Simulation summary

crystal; symmetry; case; functional; mean distance to the nearest neighbour [Å]; mean distance from the Cu site to its 4 nearest neighbours [Å]
Cu₂As; Fm3̄m; constrained to the Rh₂As lattice; r²SCAN; 2.467; 2.467